First-principles data

According to r2SCAN, Sr2Pt2GaAl (Ibam) has a mean atomic volume of 23 Å³/atom. At the HSE06 level, the (110) surface of BaAs2Te2Se6 (P-1) (4.3 Å film) shows a mean NN distance of 2.529 Å, a slab thickness between the outermost nuclei of 2.756 Å and a closest atom–atom distance of 2.430 Å. According to PBEsol+D3, a neutral vacant I site (Va_I) in K₂TeI₄ (I4/mmm) (28-site supercell) has a net μ_spin per cell of 1 μB and a max. atomic spin moment m_s of 0.572 μB. At the SevenNet-0 (machine-learned potential) level, TiNb₂V (F-43m) shows a polycrystalline longitudinal sound velocity of 4.859 km/s, a polycrystalline shear wave velocity of 1.439 km/s and a Debye temperature from elastic constants of 190.7 K.